First-principles data

With DD-RSH-CAM, we obtain for Hf-site Sr (Sr_Hf) in monoclinic HfO₂ (remark: this charge state isn't settled) a nearest-neighbour Sr–O distance, charge state +2 of 2.29 Å and an off-center displacement of Sr (charge state +2) of 0.74 Å.